[r2SCAN meta-GGA] clinoenstatite-type MgGeO3, point defect Mo_Ge, substitution level 1/8 (remark: doubtful: two programs disagree under PBEsol): largest spin moment on one atom = 1.028 μB
[DFT (PBEsol)] K2NiF4-type NiRb2F4: largest spin moment on one atom = 1.564 μB
[HSE12] SnCoF6 (No. 148), (10-10) facet, 7.6 Å slab: largest spin moment on one atom = 2.737 μB
[SOGGA] V2CaO5 (No. 59): largest spin moment on one atom = 0.898 μB
[WC] NbCrSr2O6 (No. 12) (remark: not the ground state): largest spin moment on one atom = 2.541 μB
[AM05] H6AsNO4 (I-42d), S substituting for N, 1 in 4 (remark: doubtful: the cell's symmetry or starting geometry may have kept it from a lower structure): largest spin moment on one atom = 0.196 μB
[rVV10] Mn2GeI6 (No. 162) (remark: not the ground state): largest spin moment on one atom = 4.516 μB
[HSE06 hybrid DFT] BiGdSO2 (No. 8): largest spin moment on one atom = 6.847 μB